Crystal; Space group; Case; Theory; Result
KLiZnTe₂; I4̄m2, tetragonal; -; r²SCAN; volume 28.7 Å³ per atom
(101̄1) MAX-phase Mn₂GaC surface; -; -; r²SCAN+rVV10; surface energy 1.88 J/m²
LaBiO₄; C2/c, monoclinic; -; HSE06; calculated band gap 2.45 eV
MgHgSi₂As₄; I4̄, tetragonal; point defect Oᵢ; r²SCAN, against HSE06's band edges; "defect's acceptor level, above the valence-band top 1.07 eV; defect's deepest level, from the nearer band edge 0.41 eV"